We ran DFT-PBEsol on In4P2AsSb (P-4m2) and found that its lattice constant a is 4.309 Å, its lattice constant c is 12.18 Å, its density is 5.271 g/cm³, its mean distance to the nearest neighbour is 2.610 Å, its shortest distance from Sb to its first shell of neighbours is 2.768 Å and its longest distance from Sb to its first shell of neighbours is 2.768 Å. When SbTaP₂I₂ (P-6m2, hexagonal) is calculated with LDA (VWN), the density of states within about 0.2 eV of the Fermi level is 0.455 states/eV per atom. We ran rev-vdW-DF2 on Au₁₀CdSn (C2, monoclinic) and found that its density of states within about 0.4 eV of the Fermi level is 0.293 states/eV per atom. We ran PBE+U on Mn6PbO8 (Fm-3m) and found that its largest spin moment on one atom is 4.350 μB. We ran mBJ on BiPb₂TaO₆ (Pmm2, orthorhombic) and found that its electron effective mass is 0.78 electron masses. When a freestanding sheet of ordered MoS₀.₅Se₁.₅ (in-plane εxx = εyy = +1.5%) is calculated with rSCAN (remark: doubtful), the ionization energy is 5.90 eV. We ran PBE+U on Rb4Fe3ZnF12 (R-3m) and found that its largest spin moment on one atom is 3.780 μB. We ran DFT-PBE on Ba₂Mn₃Ir (Ama2, orthorhombic) and found that its magnetic moment is 0.00 μB per atom.